DFT results

We ran a calculation of effective masses (r²SCAN on HSE06's structure, without spin-orbit coupling) on Ba2PbWO6 in No. 12 and found that its mean hole mass in r2SCAN is 0.50 mₑ, its density-of-states mass of the electrons is 1.00 mₑ, its electron mass in the lightest direction is 0.56 mₑ, its electron mass in the heaviest direction is 0.77 mₑ, its electrons' distance to the next band at their edge is 0.23 eV and its density-of-states mass of the holes is 0.95 mₑ.
When HgNbO3 in No. 12 is calculated with a calculation of effective masses (r²SCAN on HSE06's structure, without spin-orbit coupling), the mean hole mass in r2SCAN is 0.87 mₑ, the density-of-states mass of the electrons is 1.31 mₑ, the electron mass in the lightest direction is 0.21 mₑ, the electron mass in the heaviest direction is 4.03 mₑ, the electrons' distance to the next band at their edge is 0.89 eV and the density-of-states mass of the holes is 1.72 mₑ.
When tin tungstate (SnWO4) in No. 9 is calculated with a calculation of effective masses (r²SCAN on HSE06's structure, without spin-orbit coupling), the mean hole mass in r2SCAN is 0.70 mₑ, the density-of-states mass of the electrons is 5.43 mₑ, the electron mass in the lightest direction is 0.80 mₑ, the electrons' distance to the next band at their edge is 0.76 eV, the density-of-states mass of the holes is 0.82 mₑ and the hole mass in the lightest direction is 0.36 mₑ.
We ran a calculation of effective masses (r²SCAN on HSE06's structure, without spin-orbit coupling) on ordered In0.5Al0.5S in No. 122 and found that its mean hole mass in r2SCAN is 0.67 mₑ, its density-of-states mass of the electrons is 1.14 mₑ, its electron mass in the lightest direction is 0.44 mₑ, its electron mass in the heaviest direction is 0.51 mₑ, its electrons' distance to the next band at their edge is 1.09 eV and its density-of-states mass of the holes is 1.04 mₑ.
When NaNbO2 in No. 194 is calculated with a calculation of effective masses (r²SCAN on HSE06's structure, without spin-orbit coupling), the mean hole mass in r2SCAN is 0.72 mₑ, the density-of-states mass of the electrons is 4.19 mₑ, the electron mass in the lightest direction is 1.09 mₑ, the electron mass in the heaviest direction is 1.64 mₑ, the electrons' distance to the next band at their edge is 0.37 eV and the density-of-states mass of the holes is 0.74 mₑ.
When YHfTaO6 in No. 7 is calculated with a calculation of effective masses (r²SCAN on HSE06's structure, without spin-orbit coupling), the mean hole mass in r2SCAN is 4.24 mₑ, the density-of-states mass of the electrons is 3.16 mₑ, the electron mass in the lightest direction is 2.12 mₑ, the electrons' distance to the next band at their edge is 0.25 eV, the density-of-states mass of the holes is 5.41 mₑ and the hole mass in the lightest direction is 1.77 mₑ.
We ran a calculation of effective masses (r²SCAN on HSE06's structure, without spin-orbit coupling) on Ba2ZnMoO6 in P-3m1 and found that its mean hole mass in r2SCAN is 6.85 mₑ, its density-of-states mass of the electrons is 7.76 mₑ, its electron mass in the lightest direction is 1.43 mₑ, its electron mass in the heaviest direction is 7.96 mₑ, its electrons' distance to the next band at their edge is 0.51 eV and its density-of-states mass of the holes is 23.42 mₑ.
When Rb2HgO2 in I4/mmm is calculated with a calculation of effective masses (r²SCAN on HSE06's structure, without spin-orbit coupling), the mean hole mass in r2SCAN is 3.86 mₑ, the density-of-states mass of the electrons is 3.16 mₑ, the electron mass in the lightest direction is 1.01 mₑ, the electron mass in the heaviest direction is 1.27 mₑ, the electrons' distance to the next band at their edge is 2.73 eV and the density-of-states mass of the holes is 7.11 mₑ.
When Al4P2S3 in No. 36 is calculated with a calculation of effective masses (r²SCAN on HSE06's structure, without spin-orbit coupling), the mean hole mass in r2SCAN is 0.92 mₑ, the density-of-states mass of the electrons is 1.50 mₑ, the electron mass in the lightest direction is 0.37 mₑ, the electron mass in the heaviest direction is 32.23 mₑ, the electrons' distance to the next band at their edge is 0.02 eV and the density-of-states mass of the holes is 1.16 mₑ.
When RbAcO2 in No. 194 is calculated with a calculation of effective masses (r²SCAN on HSE06's structure, without spin-orbit coupling), the mean hole mass in r2SCAN is 2.97 mₑ, the density-of-states mass of the electrons is 0.41 mₑ, the electron mass in the lightest direction is 0.40 mₑ, the electron mass in the heaviest direction is 0.46 mₑ, the electrons' distance to the next band at their edge is 0.89 eV and the density-of-states mass of the holes is 8.08 mₑ.
When CaMgZnP2 in P3m1 is calculated with a calculation of effective masses (r²SCAN on HSE06's structure, without spin-orbit coupling), the mean hole mass in r2SCAN is 0.53 mₑ, the density-of-states mass of the electrons is 1.49 mₑ, the electron mass in the lightest direction is 0.28 mₑ, the electron mass in the heaviest direction is 2.15 mₑ, the electrons' distance to the next band at their edge is 1.81 eV and the density-of-states mass of the holes is 1.03 mₑ.
When CaAu2O4 in No. 88 is calculated with a calculation of effective masses (r²SCAN on HSE06's structure, without spin-orbit coupling), the mean hole mass in r2SCAN is 5.59 mₑ, the density-of-states mass of the electrons is 3.54 mₑ, the electron mass in the lightest direction is 1.93 mₑ, the electron mass in the heaviest direction is 6.40 mₑ, the electrons' distance to the next band at their edge is 0.87 eV and the density-of-states mass of the holes is 15.70 mₑ.
We ran a calculation of effective masses (r²SCAN on HSE06's structure, without spin-orbit coupling) on rubidium hydride (RbH) in No. 194 and found that its mean hole mass in r2SCAN is 1.28 mₑ, its density-of-states mass of the electrons is 0.49 mₑ, its electron mass in the lightest direction is 0.35 mₑ, its electron mass in the heaviest direction is 0.60 mₑ, its electrons' distance to the next band at their edge is 3.33 eV and its density-of-states mass of the holes is 2.23 mₑ.
When Ba2TaSbO6 in No. 146 is calculated with a calculation of effective masses (r²SCAN on HSE06's structure, without spin-orbit coupling), the mean hole mass in r2SCAN is 0.91 mₑ, the density-of-states mass of the electrons is 1.26 mₑ, the electron mass in the lightest direction is 0.99 mₑ, the electron mass in the heaviest direction is 1.59 mₑ, the electrons' distance to the next band at their edge is 0.32 eV and the density-of-states mass of the holes is 0.91 mₑ.
When BiSbO3 in R3m is calculated with a calculation of effective masses (r²SCAN on HSE06's structure, without spin-orbit coupling), the mean hole mass in r2SCAN is 0.61 mₑ, the density-of-states mass of the electrons is 0.39 mₑ, the electron mass in the lightest direction is 0.39 mₑ, the electron mass in the heaviest direction is 0.42 mₑ, the electrons' distance to the next band at their edge is 0.85 eV and the density-of-states mass of the holes is 0.78 mₑ.